formula; symmetry; system; theory; remark; result
amorphous In-Ga-Zn-O (In:Ga:Zn = 3:2:1); -; "O atom (bonded to 2 In, 1 Ga and 1 Zn; to 3 In and 1 Zn without the defect; 3.38 Å from the defect) at interstitial H (charge +1; as a hydroxyl; nearest metals Ga at 2.5 Å, In at 2.6 Å, Ga at 2.6 Å, In at 2.7 Å and In at 2.8 Å)"; HSE06 on r²SCAN geometries; "such values missed their lab check; a learned potential made the glass"; oxygen-17 quadrupolar coupling C_Q 1.53 MHz
the reaction CHC(C)CC* → CCCC* + CH* on Al/Ru-terminated RuAl(110); -; -; optB88-vdW//rev-vdW-DF2; the same calculation in rev-vdW-DF2 missed its lab check; intrinsic activation energy of the surface step, from the adsorbed reactant 0.37 eV
W; Pm-3n; A15 structure, in shear on (001) along [110], other stresses relaxed; DFT (r2SCAN); "not checked against measurements; approximate; only a few wavevectors were tested"; "Cauchy stress at the first lattice instability (soft-phonon type) 21.3 GPa; engineering shear strain at the onset of instability 26.1 %"
O vacancy near the interface of a HfO2 and SiO2 bilayer on Si(110), HfO2 outermost; -; 0.3 Å into the amorphous SiO2 from interface 2, the first interface of SiO2 with HfO2, at a site bonded to 1 Hf + 1 Si, Fermi level at the VBM of Si, against O2 molecules; hybrid DFT (HSE06); "one site in one model; includes a wider rearrangement of the stack; not converged with the cell's size; not checked against measurements"; formation energy of the defect with charge q = +2 2.91 eV
gas-phase proton-transfer reaction ZrHCl3 + H2 → ZrH2Cl2 + HCl; -; -; ωB97M-V//ωB97X-D3(BJ); this method missed its lab check on transition metals' reaction enthalpies; "heat of reaction ΔH at 298 K 195.9 kJ mol⁻¹; ΔG_r at 1 bar and 100 °C 185.1 kJ mol⁻¹; ΔG_r at 1 bar and 200 °C 182.0 kJ mol⁻¹; ΔG_r at 1 bar and 300 °C 179.1 kJ mol⁻¹; ΔG_r at 1 bar and 400 °C 176.1 kJ mol⁻¹"
H-covered Ru(10-10) at a coverage of 13.1 H atoms/nm², starting from the clean surface; -; reaction 1/2 H2(g) → H(surface), 0.92 nm² slab cell; RPBE//r²SCAN+rVV10; "r2SCAN+rVV10 missed its lab check; r2SCAN+rVV10's magnetism here may be an artefact"; "mean ΔE_rxn from zero up to this coverage -0.39 eV; mean reaction energy between 8.7 nm⁻² and this coverage -0.28 eV"
ZnInGaO4; R3m; Rh on In's site, ordered model, neutral; DFT (r2SCAN); -; "Rh-O bond length (6 nearest O atoms) 2.09 Å; radial force constant k_r between Rh and each of its 6 nearest O neighbours 6.1 eV/Å²"
ZrO2/SiO2/(001) Si heterostructure; -; "interstitial H (charge +1; 0.9 Å into the Si from the Si/SiO2 interface at the channel's upper face; nearest its centre are H at 0.0 Å, Si at 1.6 Å and Si at 1.6 Å) in a stack"; PBEsol on HSE06 geometries; "atoms' shifts narrowly missed their lab check; one small model of the interface"; "average initial-state Si 2p BE shift due to the defect for 2 atoms 1.6 Å from its center 1.04 eV; initial-state O 1s BE with the defect minus that without it, for one atom 2.4 Å from the defect center 0.77 eV; initial-state O 1s BE with the defect minus that without it, for one atom 2.5 Å from the defect center 0.80 eV; average initial-state Si 2p BE shift due to the defect for 2 atoms 3.1 Å from its center 0.32 eV; initial-state O 1s BE with the defect minus that without it, for one atom 3.2 Å from the defect center 0.36 eV; initial-state Si 2p core-level shift (CLS) in binding energy due to the defect for a single atom at 3.2 Å from its centre (lower in value of 2 inequivalent sites there) 0.38 eV"
rutile SnO2; P42/mnm; Ta on Sn's site next to Zn on Sn's site, in its lowest form at each charge; hybrid DFT (HSE06); "the supercell may bias an open shell's anisotropy; not checked against measurements"; "Fermi level above E_V at which the stable charge state changes between 0 and -1, for a hydrostatic volume change of -1.5% 0.889 eV; Fermi level above E_V at which the stable charge state changes between 0 and -1, for a hydrostatic volume change of +1.5% 0.907 eV; ε(0/-1) − E_VBM at -2% biaxial (001) strain 0.874 eV; ε(0/-1) − E_VBM at +2% biaxial (001) strain 0.927 eV; ε(0/-1) − E_VBM for the lowest-energy orientation under [100] uniaxial stress at -1% strain 0.899 eV; ε(0/-1) − E_VBM for the lowest-energy orientation under [100] uniaxial stress at +1% strain 0.903 eV"
(101)-oriented α-cristobalite SiO2 with a single-silanol surface concentration of 4.9 × 10¹⁴ cm⁻²; -; "surface O atom (bonded to Si, and to V of the adsorbate; 0.1 Å above the adsorbate-free surface's top heavy atom) beside the adsorbed product of the step O-VOCl2* + NH3 → O-VOCl(NH2)* + HCl (earlier: VOCl3 binds at O-H and loses Cl as HCl), at a coverage of 0.61/nm²"; PBEsol ΔSCF on r²SCAN+rVV10 geometries; "its lab check passed, but had no case like this; the product may have lower forms"; "binding energy E_b of the oxygen 1s level with respect to the vacuum level of the surface without adsorbates (calibrated to one measured line) 537.54 eV; O 1s CLS relative to the substrate component -0.40 eV"
hafnium; P6_3/mmc; vacancy-mediated Y diffusion, on the Hf sublattice, in a pair with one Hf vacancy; DFT (r2SCAN); -; "Y magnetic moment in the lowest-energy configuration 0 μB; relaxation volume Ω_rel of the lowest-energy state -1.3 Å^3; shortest Y-Hf distance in the lowest-energy state 3.11 Å"
a shorted capacitor of wurtzite Al0.67Sc0.33N (0001) between Ti-ended TiN(111) electrodes; -; 8 cation planes thick, ordered alloy with zigzag chains of the rarer cation, rock-salt TiN strained to fit the film, abrupt single-domain model, with Nb in place of the metal of the electrode's first plane at its top interface, polarized away from the top interface; PBEsol on r²SCAN+rVV10 geometries; "not checked against measurements; the electrode is strained by up to 5.6%"; shift of the electron Schottky barrier at the upper interface relative to the unmodified interface -0.02 eV